Simulation summary

With r²SCAN, we obtain for near-interfacial V_O in an amorphous Al2O3/InGa3Zn2O8 bilayer, both layers amorphous (0.8 Å into the amorphous InGa3Zn2O8 from interface 2, at a site bonded to 1 Al + 2 Ga) (remark: one site in one model; shallow levels aren't counted; a lower structure may be missing) a stable charge across the gap of amorphous InGa3Zn2O8 of 2 e.
With TASK, we obtain for Ge on Ga's site near the interface of amorphous HfO2 on amorphous InGa3Zn2O8 (3.3 Å into the amorphous InGa3Zn2O8 from interface 1) (remark: one site in one model; shallow levels aren't counted; includes a wider rearrangement of the stack) a stable charge across the gap of amorphous InGa3Zn2O8 of 1 e.